cubic BPd3Yb (space group Pm-3m)
functional: r2SCAN
N(E_F) including spin-orbit coupling: 1.36 per eV per atom

tetragonal CaCuPdSi2 (space group I-4m2)
functional: r2SCAN
imaginary dielectric function ε_2 (interband only) at 3 eV: 8.6
imaginary dielectric function ε_2 (interband only) at 5 eV: 6.7

orthorhombic MgPtZn2 (space group Pmmn)
functional: r2SCAN
Pt 5d electron count per atom (filled states): 9.4
occupied Pt 5d band centre relative to E_F: -3.61 eV
Zn 3d electron count per atom (filled states): 10
occupied Zn 3d band centre relative to E_F: -7.70 eV

triclinic C13H9ClN2O4 (space group P-1)
functional: r²SCAN+rVV10
theoretical band-gap energy: 2.41 eV

L12 Ir3Ta
functional: r2SCAN
Fermi-level DOS projected onto Ta 5d orbitals (per eV per Ta atom): 0.11
Fermi-level DOS projected onto Ir 5d orbitals (per eV per Ir atom): 0.30

cubic NiTi3 (space group Pm-3n)
functional: r2SCAN
optical absorption per unit volume of a small spherical particle in water between 400 and 700 nm: 16 μm²/μm³
optical absorption per unit volume of a small spherical particle in water between 700 and 1350 nm: 3.4 μm²/μm³

orthorhombic CaGaGeLa (space group Amm2)
functional: r2SCAN
electric field gradient (EFG) V_zz at calcium nuclei: -1.26 ×10²¹ V/m²
Ca-site field-gradient asymmetry parameter: 0.15
unsigned quadrupole coupling constant (QCC) of Ca: 1.24 MHz
highest ν_NQR(Ca): 0.265 MHz
electric field gradient (EFG) V_zz at lanthanum nuclei: 1.84 ×10²¹ V/m²
La-site field-gradient asymmetry parameter: 0.52

orthorhombic Ga4In2Zn3 (space group Fmmm)
functional: r2SCAN
energy width ΔE of the hyperbolic window: 0.00 eV
average interband ε₂ between 800 and 2500 nm: 105

CeHfGe2O8 (space group I-4m2)
functional: r²SCAN shifted to the HSE06 gap
lowest photon energy with direct absorption coefficient α_dir ≥ 1 μm⁻¹: 3.82 eV
theoretical E_onset − E_g: 0.01 eV
lowest photon energy with direct absorption coefficient α_dir ≥ 10 μm⁻¹: 3.96 eV
direct contribution to the absorption coefficient at 589 nm: 0.00 per μm
η_max of an ideal 0.5 μm thick solar cell (direct transitions only): 0.2 %

Sr3CaIr2O9 (space group P21/c), 193Ir Mössbauer spectrum
functional: r2SCAN
average isomer shift relative to Ir metal: -0.13 mm/s

MgPtSbO6 (space group P-31c)
functional: r2SCAN
mean atomic spin moment of platinum including its induced spin density: 0.98 μB

SrMo2O2(P2O7)2 (space group P21/c)
functional: r²SCAN+U
average atomic basin volume of strontium from Bader analysis: 17.6 Å^3
average atomic basin volume of molybdenum from Bader analysis: 9.7 Å^3
average atomic basin volume of phosphorus from Bader analysis: 2.8 Å^3
average atomic basin volume of oxygen from Bader analysis: 15.4 Å^3

Sc2ZrN3 (space group Immm)
functional: r2SCAN
compression modulus: 231 GPa

tetragonal Ag2BaIn6 (space group P4/mmm)
functional: r2SCAN
enthalpy of formation: -0.20 eV per atom

monoclinic C10H18CaCl2N2O4 (space group P2_1/c)
functional: r²SCAN+rVV10
average atomic basin volume of calcium from Bader analysis: 12.2 Å^3
average atomic basin volume of carbon from Bader analysis: 7.4 Å^3
average atomic basin volume of oxygen from Bader analysis: 17.1 Å^3
average atomic basin volume of nitrogen from Bader analysis: 10.3 Å^3
average atomic basin volume of hydrogen from Bader analysis: 5.5 Å^3
average atomic basin volume of chlorine from Bader analysis: 34.9 Å^3

Rh5Zn2InB2 (space group P4/mbm)
functional: r2SCAN
imaginary dielectric function ε_2 (interband only) at 0.5 eV: 53
imaginary dielectric function ε_2 (interband only) at 0.75 eV: 41
imaginary dielectric function ε_2 (interband only) at 1 eV: 29
imaginary dielectric function ε_2 (interband only) at 1.25 eV: 20
imaginary dielectric function ε_2 (interband only) at 1.5 eV: 17
imaginary dielectric function ε_2 (interband only) at 2 eV: 17